According to transition-state theory on rev-vdW-DF2//r²SCAN+rVV10 (no better than guessing on published processes), the initial uptake of MoCl5 after the inhibitor hexafluoroacetylacetone (enol) (100 Pa; a full layer wherever it stays) on bare Mo(110) versus amorphous Si3N4 with 4.3 NH2 and 4.3 NH per nm² (precursor at 10 Pa) (remark: this method missed its lab check on sticking probabilities; first steps on ideal surfaces, not a film's selectivity; one patch of a glass that a learned potential made; the slab has a lower form; this approach missed its lab check on selectivity; uptake on Mo(110) is rough; uptake on Si3N4 is rough) has a log10 of the uptake rate ratio of Mo(110) to Si3N4 at 250 °C of 1.4.